| Formula | Symmetry | System | Method | Theoretical band-gap energy [eV] |
|---|---|---|---|---|
| YZrGe(100) surface | P4/nmm | 4.1-Å-thick slab | vdW-DF-cx | 0.00 |
| Ag4CuIn(110) surface | P4/mmm | 6.3-Å-thick slab | r2SCAN+D3(BJ) | 0.00 |